Computed values

| compound | symmetry | theory | cell volume per atom [Å3/atom] |
|---|---|---|---|
| Ti₉C₂N₄ | P-3c1, #165 | PBEsol | 11.2 |